Computed values

[DFT-r2SCAN] Fe on Ga's site with added H near the interface of SiO2 on the polar faces of GaN, 3.2 Å into the GaN from interface 1, the Ga face, (0001), of GaN against SiO2 (remark: one site in one model; one charge is only metastable; its depth differs with its charge; not checked against measurements): 0/-1 CTL relative to the GaN VBM = 2.57 eV